{"formula": "Br6GeSc6Si2", "sg": "C2/m", "xc": "vdW-DF-C09", "remark": "doubtful: it includes the strain energy of another functional's geometry", "mixing energy relative to Sc2GeBr2 and Sc2SiBr2 in the R-3m structure [meV per atom]": 0.303}